Computed values

orthorhombic Tl$_{2}$GeO$_{3}$ in Cmc2$_{1}$ was studied in DFT (r2SCAN), where its shear modulus equals 14 GPa and its Young's modulus equals 33 GPa.